When F1 H1 K2 (R-3m) is calculated with DFT (r2SCAN), the effective mass of electrons in the (001) plane is 0.63 mₑ and the electron effective mass m_e* along the c direction is 0.51 mₑ.
When Hf2 N2 O1 (P1) is calculated with DFT (r2SCAN), the distance between the nearest hafnium and nitrogen atoms is 2.08 angstrom and the distance between the nearest hafnium and oxygen atoms is 2.10 angstrom.
When Rb2K2PuO6 (C2/m) is calculated with DFT (r2SCAN), the computed electronic band gap is 0.81 eV.
We ran DFT (r2SCAN) on K2Na(NH2)3 (P42/m) and found that its ab-plane hole mass is 35 mₑ and its hole effective mass along the c axis is 7.1 mₑ.
We ran r²SCAN+U on O4 Sc1 W1 (Cmmm) and found that its net magnetization is 0.00 μB/atom.
When ordered CaPd2Sb1.5As0.5 (P-4m2) is calculated with DFT (r2SCAN), the C_abs/V of a small sphere in water (400–700 nm) is 30 μm²/μm³ and the C_abs/V of a small sphere in water (700–1350 nm) is 5.1 μm²/μm³.
When Ba2Pd6ZnIn (R-3) is calculated with DFT (r2SCAN), the formation energy from the elements is -0.56 eV per atom.
When Fr1 I6 Tl5 (C2/m) is calculated with r²SCAN+rVV10, the computed direct gap E_g^dir is 2.79 eV, the computed electronic band gap E_g with SOC included is 2.39 eV and the computed spin-orbit-corrected direct band-gap energy is 2.40 eV.
We ran DFT (r2SCAN) on F6 K3 Sc1 (P2_1/c) and found that its energy above the convex hull is 0.0 meV/atom, its energy of cohesion is 4.75 eV per atom and its D_calc is 2.67 g cm⁻³.
When As1 Pd4 Sn3 Sr2 (P-4m2) is calculated with DFT (r2SCAN), the Fermi-level density of states is 0.44 per eV per atom.
When Ga1 Gd3 O1 (Pm-3m) is calculated with DFT (r2SCAN) (remark: metallic, and in good metals electrons carry most of the heat), the K/μ is 1.76, the v_l is 4.18 km s⁻¹, the transverse acoustic velocity is 2.37 km s⁻¹, the Debye sound velocity v_D is 2.64 km s⁻¹, the θ_D is 283 K and the κ_min is 0.64 W/(m·K).
We ran DFT (r2SCAN) on Ba1 Pd1 Zn2 (Cmcm) and found that its spectral extent of optical hyperbolicity is 0.00 eV and its average interband contribution to Im(ε) in the 800–2500 nm range is 32.
When Ca3Al2(SO4)(OH)2F8·2H2O (C2/c) is calculated with DFT (r2SCAN), the C46 is -3.2 GPa.
When BaBiMgF7 (P21/c) is calculated with r²SCAN shifted to the HSE06 gap, the real part of the refractive index at 589 nm with the electric field 16° off the a axis is 1.61, the principal refractive index at 589 nm (axis inclined 20° to c) is 1.63 and the refractive index n_b at 589 nm is 1.64.
We ran DFT (r2SCAN) on Ag2 Si2 Sr1 (I4/mmm) and found that its EFG V_zz (Sr) is 2.08 ×10²¹ V/m², its Sr quadrupolar asymmetry parameter η_Q is 0.00, its unsigned quadrupole coupling constant (QCC) of Sr is 15.4 MHz, its highest pure quadrupole resonance frequency of strontium is 2.56 MHz, its EFG V_zz (Ag) is -1.26 ×10²¹ V/m² and its Ag quadrupolar asymmetry parameter η_Q is 0.00.
We ran DFT (r2SCAN) on Co1 Ni1 P1 (P4/nmm) and found that its average interband contribution to Im(ε) in the 800–2500 nm range is 33.
When Ba1 Pt1 Si1 (P2_13) is calculated with DFT (r2SCAN), the electronic density of states N(E_F) with SO coupling is 0.21 per eV per atom.
When Nb5W4Mo (P4/mmm) is calculated with DFT (r2SCAN), the formation energy from the elements is -0.05 eV per atom.
When Co4 Mo1 Ta1 (P-3m1) is calculated with DFT (r2SCAN), the EFG V_zz (Ta) is 2.17 ×10²¹ V/m², the Ta quadrupolar asymmetry parameter η_Q is 0.00, the unsigned quadrupole coupling constant (QCC) of Ta is 166 MHz, the highest pure quadrupole resonance frequency of tantalum is 35.6 MHz, the EFG V_zz (Mo) is -0.83 ×10²¹ V/m² and the Mo quadrupolar asymmetry parameter η_Q is 0.00.
When Y4Co2Zn3 (P2/m) is calculated with DFT (r2SCAN), the normalized volume derivative of the magnetic moment, (V/M)(dM/dV) is 1.28 and the B is 64.2 GPa.
When L12 HfAl3 is calculated with DFT (r2SCAN), the atomic volume is 16.8 Å3/atom.
We ran DFT (r2SCAN) on LaRhCuSn2 (P21/m) and found that its bare plasma frequency ω_pl is 4.60 eV, its RMS Fermi velocity is 5.95 ×10⁵ m/s, its λ × ρ_0 is 14.6 ×10⁻¹⁶ Ω m², its lowest free-carrier plasma energy is 3.55 eV, its ħω_p (max) is 5.09 eV and its ρλ product along the best axis is 12.3 ×10⁻¹⁶ Ω m².
We ran DFT (r2SCAN) on In3 Pt12 Rh1 (P4/mmm) and found that its Rh local moment is 1.03 Bohr magnetons.
When As1 Sr1 (Immm) is calculated with r²SCAN+rVV10, the formation energy from the elements is -1.21 eV per atom.
When Mo1 Nb4 Rh1 (P2/m) is calculated with DFT (r2SCAN), the bare plasma frequency ω_pl is 4.00 eV, the RMS Fermi velocity is 3.65 ×10⁵ m/s, the λ × ρ_0 is 12.5 ×10⁻¹⁶ Ω m², the lowest free-carrier plasma energy is 3.66 eV, the ħω_p (max) is 4.23 eV and the ρλ product along the best axis is 11.6 ×10⁻¹⁶ Ω m².
We ran DFT (r2SCAN) on Bi1 C1 Sc3 (Pm-3m) and found that its distance between the nearest scandium and carbon atoms is 2.28 angstrom and its distance between the nearest scandium and bismuth atoms is 3.22 angstrom.
We ran DFT (r2SCAN) on Pt2 Y6 Zn1 (Immm) and found that its L* is 78, its CIELAB red-green coordinate a* is 1, its CIE b* is 2 and its C* (CIELAB color) is 2.
When Pd6 Pt1 Si1 (R-3) is calculated with DFT (r2SCAN), the Pd 4d electron count per atom (filled states) is 9.3, the Pd 4d-band center vs. E_F (occupied states) is -2.77 eV, the Pt 5d electron count per atom (filled states) is 9.1, the Pt 5d-band center vs. E_F (occupied states) is -2.52 eV, the Si 3p electron count per atom (filled states) is 2.4 and the Si 3p-band center vs. E_F (occupied states) is -4.77 eV.
When Bi1 Nb2 Pd9 (P4/mmm) is calculated with DFT (r2SCAN), the Nb 4d electron count per atom (filled states) is 3.9, the Nb 4d-band center vs. E_F (occupied states) is -3.58 eV, the Pd 4d electron count per atom (filled states) is 9.2, the Pd 4d-band center vs. E_F (occupied states) is -3.56 eV, the Bi 6s electron count per atom (filled states) is 1.7 and the Bi 6s-band center vs. E_F (occupied states) is -11.41 eV.
We ran DFT (r2SCAN) on In3 Mg4 Pd2 (C2/m) (remark: metallic, and in good metals electrons carry most of the heat) and found that its K/μ is 2.10, its v_l is 4.24 km s⁻¹, its transverse acoustic velocity is 2.29 km s⁻¹, its Debye sound velocity v_D is 2.56 km s⁻¹, its θ_D is 280 K and its κ_min is 0.66 W/(m·K).
When Cl6 Hg1 Sb1 V1 (P312) is calculated with r²SCAN+SOC, the orbital moment of V for c-axis magnetisation is -0.051 Bohr magnetons, the orbital moment of Sb for c-axis magnetisation is 0.003 Bohr magnetons, the V orbital moment for magnetization along [1 −1 0] is -0.045 Bohr magnetons and the Sb orbital moment for magnetization along [1 −1 0] is 0.002 Bohr magnetons.
We ran DFT (r2SCAN) on A15 Cr3Si and found that its average QTAIM atomic volume of Cr is 10.5 Å³ and its average QTAIM atomic volume of Si is 14.3 Å³.